First-principles data

Cu3SF in P1 was studied in r²SCAN+rVV10, where its volumetric mass density equals 5.99 g/cm^3, its decomposition energy ΔE_d (compound minus competing phases) equals 60 meV/atom and its total DOS at the Fermi energy equals 0.13 per eV per atom.